## zinc-blende aluminium phosphide
PBEsol (partly with r2SCAN force constants) + Boltzmann transport (3- and 4-phonon and isotope scattering) results
remark: only informally compared with measurements
lattice thermal conductivity at 200 K: 150 W/(m K)
lattice thermal conductivity at 300 K: 82.7 W/(m K)
lattice thermal conductivity at 400 K: 56.5 W/(m K)
lattice thermal conductivity at 600 K: 33.9 W/(m K)
measured: thermal conductivity 90 W/(m K) (zincblende, 298 K)

## zinc-blende BP (F-43m), W on B's site, charge +1, 2 unpaired electrons, no free-carrier scattering, 1e20 defects/cm³
PBEsol (partly with r2SCAN force constants) + T-matrix and Boltzmann transport results
remark: the same calculation in r2SCAN missed its lab check on dopants that give free carriers; leaves out scattering by the defect's spin or reorientation; from a small supercell, whose images affect the defect strongly
lattice thermal conductivity at 200 K: 139 W/(m K)
lattice thermal conductivity at 400 K: 88.9 W/(m K)
lattice thermal conductivity at 600 K: 70.0 W/(m K)

## c-boron nitride, W substituting for B ($\mathrm{W_{B}}$), neutral charge state, 1 unpaired electron, defect concentration 1 × 10²⁰ cm⁻³
HSE06 (partly with r2SCAN force constants) + T-matrix and Boltzmann transport results
remark: the same calculation in r2SCAN missed its lab check; leaves out scattering by the defect's spin or reorientation; from a small supercell, whose images affect the defect strongly; the force constants are rough
lattice thermal conductivity at 200 K: 278 W/(m K)
lattice thermal conductivity at 400 K: 267 W/(m K)
lattice thermal conductivity at 600 K: 241 W/(m K)

## diamond cubic elemental silicon, Na at an interstitial site ($\mathrm{Na_{i}}$), charge state +1, free-carrier scattering neglected, defect concentration 1 × 10²⁰ cm⁻³
HSE06 (partly with r2SCAN force constants) + T-matrix and Boltzmann transport results
remark: the same calculation in r2SCAN missed its lab check on dopants that give free carriers
lattice thermal conductivity at 200 K: 196 W/(m K)
lattice thermal conductivity at 400 K: 88.8 W/(m K)
lattice thermal conductivity at 600 K: 58.7 W/(m K)

## zinc-blende indium(III) phosphide (F$\bar{4}$3m), Si substituting for P ($\mathrm{Si_{P}}$), charge state -1, free-carrier scattering neglected, defect concentration 1 × 10²⁰ cm⁻³
PBEsol (partly with r2SCAN force constants) + T-matrix and Boltzmann transport results
remark: the same calculation in r2SCAN missed its lab check on dopants that give free carriers; the defect's scattering is probably a little low; the change in the bonds probably reaches beyond the atoms calculated
lattice thermal conductivity at 200 K: 60.0 W/(m K)
lattice thermal conductivity at 400 K: 27.5 W/(m K)
lattice thermal conductivity at 600 K: 16.3 W/(m K)

## cubic BAs (F-43m), interstitial N, charge -1, no free-carrier scattering, 1e20 defects/cm³
HSE06 (partly with r2SCAN force constants) + T-matrix and Boltzmann transport results
remark: the same calculation in r2SCAN missed its lab check on dopants that give free carriers; from a small supercell, whose images affect the defect strongly; rough, as an atom is too loosely held to be harmonic; rough, as it relaxed to another structure than r2SCAN's; that move may be an artifact of one k-point; rough, as its distortion may be an artifact of one k-point
lattice thermal conductivity at 200 K: 273 W/(m K)
lattice thermal conductivity at 400 K: 176 W/(m K)
lattice thermal conductivity at 600 K: 141 W/(m K)

## ZnInGaO$_{4}$ (IGZO) (R3m), Fe at an interstitial site ($\mathrm{Fe_{i}}$), ordered structure, charge state +3, 5 unpaired electrons, phonon-carrier scattering neglected, defect concentration 1×10²⁰ cm⁻³, directionally averaged
PBEsol (partly with r2SCAN force constants) + T-matrix and Boltzmann transport results
remark: the same calculation in r2SCAN missed its lab check on dopants that give free carriers; the defect's scattering is probably a little low; leaves out scattering by the defect's spin or reorientation; the real, disordered material conducts heat much less well
lattice thermal conductivity at 200 K: 22.5 W/(m K)
lattice thermal conductivity at 400 K: 11.3 W/(m K)
lattice thermal conductivity at 600 K: 7.76 W/(m K)

## zinc-blende Ge$_{0.5}$Si$_{0.5}$ (F$\bar{4}$3m), Ta substituting for Si ($\mathrm{Ta_{Si}}$), ordered supercell, defect charge +1, Ta displaced from the lattice site, akin to a vacancy–interstitial complex, defect density 1e20 cm^-3, excluding scattering by free carriers
r2SCAN + T-matrix and Boltzmann transport results
remark: this method missed its lab check on dopants that give free carriers; the real, disordered material conducts heat much less well
lattice thermal conductivity at 200 K: 38.2 W/(m K)
lattice thermal conductivity at 400 K: 22.8 W/(m K)
lattice thermal conductivity at 600 K: 17.7 W/(m K)

## diamond-cubic germanium, H at an interstitial site ($\mathrm{H_{i}}$), charge state -1, free-carrier scattering neglected, defect concentration 1 × 10²⁰ cm⁻³
r2SCAN + T-matrix and Boltzmann transport results
remark: this method missed its lab check on dopants that give free carriers
lattice thermal conductivity at 200 K: 64.2 W/(m K)
lattice thermal conductivity at 400 K: 34.1 W/(m K)
lattice thermal conductivity at 600 K: 23.3 W/(m K)

## wurtzite zinc(II) oxide (P6$_{3}$mc), F at an interstitial site ($\mathrm{F_{i}}$), charge state -1, free-carrier scattering neglected, defect concentration 1 × 10²⁰ cm⁻³, directionally averaged
PBEsol (partly with r2SCAN force constants) + T-matrix and Boltzmann transport results
remark: the same calculation in r2SCAN missed its lab check on dopants that give free carriers; the defect's scattering is probably a little low
lattice thermal conductivity at 200 K: 55.7 W/(m K)
lattice thermal conductivity at 400 K: 26.5 W/(m K)
lattice thermal conductivity at 600 K: 16.6 W/(m K)

## beta-Ga2O3 (C2/m), interstitial Li, charge +1, no free-carrier scattering, 1e20 defects/cm³, averaged over directions
HSE06 (partly with r2SCAN force constants) + T-matrix and Boltzmann transport results
remark: the same calculation in r2SCAN missed its lab check on dopants that give free carriers; the defect's scattering is probably a little low
lattice thermal conductivity at 200 K: 22.8 W/(m K)
lattice thermal conductivity at 400 K: 10.7 W/(m K)
lattice thermal conductivity at 600 K: 7.14 W/(m K)

## rock-salt magnesia, Ce substituting for Mg ($\mathrm{Ce_{Mg}}$), charge state +2, free-carrier scattering neglected, defect concentration 1 × 10²⁰ cm⁻³
PBEsol (partly with r2SCAN force constants) + T-matrix and Boltzmann transport results
remark: the same calculation in r2SCAN missed its lab check on dopants that give free carriers; the defect's scattering is probably a little low
lattice thermal conductivity at 200 K: 47.0 W/(m K)
lattice thermal conductivity at 400 K: 27.4 W/(m K)
lattice thermal conductivity at 600 K: 18.9 W/(m K)

## 4H-carborundum (P6$_{3}$mc), Cu substituting for C ($\mathrm{Cu_{C}}$), 4H structure, k site of the C sublattice, charge state 0, 2S = 3, n$_{def}$ = 1e20 cm⁻³, isotropic average
r2SCAN + T-matrix and Boltzmann transport results
remark: this method missed its lab check; leaves out scattering by the defect's spin or reorientation
lattice thermal conductivity at 200 K: 279 W/(m K)
lattice thermal conductivity at 400 K: 128 W/(m K)
lattice thermal conductivity at 600 K: 88.4 W/(m K)

## wurtzite GaN (P63mc), interstitial H, charge +1, no free-carrier scattering, 1e20 defects/cm³, averaged over directions
HSE06 (partly with r2SCAN force constants) + T-matrix and Boltzmann transport results
remark: the same calculation in r2SCAN missed its lab check on dopants that give free carriers; the defect's scattering is probably a little low; rough, as an atom is too loosely held to be harmonic
lattice thermal conductivity at 200 K: 143 W/(m K)
lattice thermal conductivity at 400 K: 79.6 W/(m K)
lattice thermal conductivity at 600 K: 58.1 W/(m K)

## beta-trisilicon tetranitride, C substituting for Si ($\mathrm{C_{Si}}$), charge state -2, off-center C, free-carrier scattering neglected, defect concentration 1×10²⁰ cm⁻³, directionally averaged
PBEsol (partly with r2SCAN force constants) + T-matrix and Boltzmann transport results
remark: the same calculation in r2SCAN missed its lab check on dopants that give free carriers; the defect's scattering is probably a little low; this method makes the pure crystal's conductivity far too high
lattice thermal conductivity at 200 K: 135 W/(m K)
lattice thermal conductivity at 400 K: 69.8 W/(m K)
lattice thermal conductivity at 600 K: 48.0 W/(m K)

## wurtzite AlN (P63mc), B on N's site, charge -2, no free-carrier scattering, 1e20 defects/cm³, averaged over directions
r2SCAN + T-matrix and Boltzmann transport results
remark: this method missed its lab check on dopants that give free carriers; the defect's scattering is probably a little low; the change in the bonds probably reaches beyond the atoms calculated
lattice thermal conductivity at 200 K: 287 W/(m K)
lattice thermal conductivity at 400 K: 142 W/(m K)
lattice thermal conductivity at 600 K: 96.4 W/(m K)